FeCoPt5Ni3 (space group Cm) by OFR2 → magnetic moment 0.91 Bohr magnetons per atom
EuPd3, (111) film, about 7 Å thick, with La for the outermost Eu by HSE03 → magnetic moment 0.56 Bohr magnetons per atom